DFT results

formula, system, method, remark, largest change in C-H bond length on adsorption [Å]
NiCp2 adsorbed on bare C54-TiSi2(001), associative (non-dissociative) adsorption at 0.64 nm⁻², r2SCAN+rVV10, "partly dissociated, with a bond stretched by over 18%; the thin slab distorts; the surface is metastable, as it has a lower form; a bond of the surface opens", 0.032